DFT results

| compound | symmetry | system | theory | peak τ-scaled power factor σS²/τ at 300 K under the constraint abs(S) ≥ 100 μV K⁻¹ [×10¹⁰ W/(m K² s)] |
|---|---|---|---|---|
| cubic Zn7MgSe8 | F-43m | mobile holes (h⁺) | r²SCAN + spin-orbit coupling | 7.1 |